crystal, symmetry, system, theory, remark, result
Sc5Pd2As, Fmmm, "neutral Pd vacancy, 32-atom cell, from the pure elements", BEEF-vdW, doubtful: it includes the strain energy of another functional's geometry, formation enthalpy 2.28 eV
A15 Nb3Ge, -, "substitutional sodium on the niobium site, 1 in 24", HSE06, -, density of states N(E) averaged over approximately E_F ± 0.4 eV 0.698 states/eV per atom
Pt12Ni3Cu, P4/mmm, -, EAM (force field), -, elastic stiffness c44 96.57 GPa; ν_VRH 0.371
La4 Mg1 Zn1, P4/mmm, -, LDA, -, density of states N(E) averaged over approximately E_F ± 0.4 eV 1.162 states/eV per atom
Ba3AlO, Pm-3m, -, HSE06, -, bulk elastic modulus 34 GPa
H2MnOCl2, Pnma, "(100) surface, 4.4 Å film", PBEsol, -, magnetization M 0.83 Bohr magnetons per atom
Nb8Ni, I4/mmm, "(100) surface, 9.6 Å film", PBEsol, -, surface energy 2.78 J m-2
Ge1 V7, Pm-3, "substitutional indium on the germanium site, 1 in 4", MS0, doubtful: it includes the strain energy of another functional's geometry, substitutional energy 1.96 eV
galena (PbS), Fm-3m, "(110) surface, 8.3 Å film", MACE-MPA-0 (machine-learned potential), -, surface energy 0.21 J m-2
Al4 Ga1 In3 Sb8, Pm, -, r2SCAN50, -, calculated electronic band gap 2.97 eV
Ir1 Rh1 W2, I4/mmm, "(100) facet, 3.9 Å film", r2SCAN+D3(BJ), -, density of states N(E) averaged over approximately E_F ± 0.2 eV 0.839 states/eV per atom
Ca3Mg7Zn4, C2/m, -, r2SCAN, -, density of states N(E) averaged over approximately E_F ± 0.4 eV 0.518 states/eV per atom
Pd6 Sn1 Te2, P-62m, "(10-10) facet, 6.4 Å film", r2SCAN, -, density of states N(E) averaged over approximately E_F ± 0.2 eV 0.484 states/eV per atom
Co1 Ru2, P-3m1, "(0001) facet, 12.6 Å film", PBEsol, -, vacuum work function 5.35 eV
Br3 I1 K2 Te1, Fmm2, -, PET-MAD-S 1.6 (machine-learned potential), -, bulk elastic modulus 11 GPa
H2 O5 V2, C2/m, "(100) facet, 6.0 Å film", PBEsol+SOC, -, density of states N(E) averaged over approximately E_F ± 0.2 eV 0.351 states/eV per atom; maximum site-projected spin moment 0.993 μB; maximum on-site orbital magnetic moment (absolute value) 0.015 μB
HfZr4Ag, P4/mmm, "neutral C interstitial, 24-atom cell", TM, -, density of states N(E) averaged over approximately E_F ± 0.4 eV 1.000 states/eV per atom
NiAl2, I4/mmm, "Zn substituting for Al (10-fold site), 1 in 20", r2SCAN, -, density of states N(E) averaged over approximately E_F ± 0.4 eV 0.380 states/eV per atom
TiS2I2, -, "Sb substituting for S (site 1 of 2) in a sheet, 1 in 12", optPBE-vdW, doubtful, ionization energy 5.43 eV
Au1 Zn5, P2_1/m, -, HSE06, doubtful: it includes the strain energy of another functional's geometry, enthalpy of formation -0.08 eV/atom
Sn4PtS10, P-3m1, -, HSE06+D3(BJ), -, calculated largest eigenvalue gap in the neighborhood of the Fermi level 1.577 eV; calculated HOMO-LUMO gap 1.577 eV
Ag2 Ge1 Hg1 Te4, I-42m, "(100) facet, 12.7 Å film", HSE06, -, calculated minimum vertical band gap 1.252 eV
F6 Mg1 Ti1, Fm-3m, "substitutional calcium on the magnesium site, 1 in 8", HSE06, -, calculated largest eigenvalue gap in the neighborhood of the Fermi level 6.862 eV; calculated HOMO-LUMO gap 6.862 eV
SrFeGa4, Pmma, "Al substituting for Ga (4-fold site), 1 in 16", r2SCAN+rVV10, -, density of states N(E) averaged over approximately E_F ± 0.4 eV 0.408 states/eV per atom; spin polarization near the Fermi level -36.49 %; maximum site-projected spin moment 1.919 μB